First-principles data

DFT-r2SCAN gives CuAg5 in No. 123 a real part of the dielectric function at 633 nm of -16 and an imaginary relative permittivity (2nk) at 633 nm of 1.5.